Computed values

Q: What does r2SCAN+rVV10 give for Cs12CrAs14O4I4 (P1) (no spin)?
A: The heat of formation is -1.10 eV/atom.

Task: estimate the HSE06+D3 result for C20H18O2N4 (P-1).
Answer: heat of formation 0.08 eV/atom

Q: What does r2SCAN+rVV10 give for Be1 Sb2 Si1 (I-42d)?
A: The heat of formation is 0.04 eV/atom.

Task: estimate the r2SCAN+U result for Er1 Ni2 O5 Sc1 (Cmcm).
Answer: heat of formation -2.71 eV/atom